Y2SbO2 (space group I4/mmm); LDA; volume 19 Å³/atom
GeSi₅ (space group P3m1, trigonal), -1.5% biaxial strain parallel to (0001); PBEsol on HSE06 bands + spin-orbit coupling; hole mobility at 300 K averaged over x, y and z 1705 cm²/(V s); 300 K average hole mobility in the plane of the applied strain 2281 cm²/(V s); component of the hole mobility tensor normal to the strained plane at 300 K 552.9 cm²/(V s)
CdS₃Se₃Zn₅ (space group P3m1, trigonal); PET-OMat-S (machine-learned potential); heat of formation -0.7 eV per atom
Ge₂O₇ScY (space group C2, monoclinic); r2SCAN; electron effective mass 0.48 m_e
As₂Sc₃Zr (space group P-4m2, tetragonal), in the unit cell of Sc₃ZrSb₂; HSEsol+SOC; density of states within about 0.2 eV of the Fermi energy 0.568 states/eV per atom
BaCaHP (space group P6₃mc, hexagonal); rev-vdW-DF2; volume 27 Å³/atom
MgRu₄Zr (space group F-43m, cubic); r2SCAN; volume 16 Å³/atom
C₄HfSn₂Ti (space group P3m1, trigonal); HSE06; calculated band-gap energy 1.8 eV